First-principles data

| compound | case | method | work function [eV] |
|---|---|---|---|
| CaPd4In2 | (100)-cut slab, about 12 Å thick (on the ordered crystal's own axes) | r2SCAN | 3.51 |